r²SCAN ΔSCF on r²SCAN+rVV10 geometries run on silanol-terminated SiO2 (α-cristobalite, (101) face) with 4.9 single ≡Si–OH sites per nm², Cl atom (in Cl4W; bonded to W; Cl-W 2.25 Å; one of 2 alike) of the adsorbed product of the step O-H* + WCl5 → O-WCl4* + HCl, adsorbed at an areal density of 0.61/nm² (remark: its lab check passed, but had no case like this; the product may have lower forms; less sure, as electrons probably drifted into a level that the hole pulls down) finished: Cl 2p3/2 BE (vs. E_vac of the adsorbate-free surface, one-point calibration to experiment) = 205.63 eV
r²SCAN+rVV10 run on N-MoF5* on amorphous Si3N4 (4.3 NH2 nm⁻², 4.3 NH nm⁻²) formed from MoF6 and N-H* by HF elimination, reaction MoF5* + H2 → MoHF4* + HF, surface cell area 1.16 nm² (remark: its edge-sharing tetrahedra may be unusually reactive; one patch of a glass that a learned potential made; the precursor's own reaction is doubtful; the slab has a lower form) finished: d(Mo–H) of the new bond in the product = 1.67 Å
r²SCAN + a Boltzmann size-effect model run on tetragonal Nb3Be2 [P4/mbm, #127], monocrystalline with (110) top facet, current flow in the plane of that facet and normal to [001], zero surface specularity (remark: not checked against measurements; its bulk resistivity comes from a calculation that missed its lab check) finished: line resistivity at 295 K (5 nm CD, aspect ratio 1) = 65.5 μΩ cm, line resistivity at 295 K (10 nm CD, aspect ratio 1) = 56.4 μΩ cm, line resistivity at 295 K (20 nm CD, aspect ratio 1) = 52.1 μΩ cm
r²SCAN+rVV10 run on Al2O3 (amorphous, OH-terminated, rearranged) with Br substituted for OH at an areal density of 1.8 nm⁻², 1.11 nm² supercell (remark: a rebuilt layer, which a real surface needn't reach; from a provisional projection; one patch of a glass that a learned potential made) finished: initial-state average ICOHP of the back bonds to O left unbroken, for surface Al that gains 1 added Br neighbours = -5.83 eV, bond-averaged ICOHP for intact back bonds from surface Al with 1 added Br to neighboring O, after modification = -4.98 eV